First-principles data

When partially I-substituted Si(110):H (one H per top Si atom, 7.2 H nm⁻² exchanged for I) (1.25 nm² cell) is calculated with r²SCAN+rVV10 (remark: a rebuilt layer, which a real surface needn't reach; from a provisional projection), the ⟨ICOHP⟩ of I–Si bonds, added I bound to 1 Si is -5.48 eV and the mean I-Si bond order (ICOBI) for added I bonded to 1 Si is 0.95.